Computed values

[HSE06] O3-NaCrO2 (R-3m): calculated min. direct gap = 4.91 eV
[HSE06] LiO6TaTe (R3): calculated min. direct gap = 4.68 eV
[HSE06] CaNbO11Ta3 (P6322): calculated min. direct gap = 4.84 eV
[HSE06] wolframite indium orthotantalate (P2/c): calculated min. direct gap = 5.50 eV, calculated energy gap including spin-orbit interaction = 5.32 eV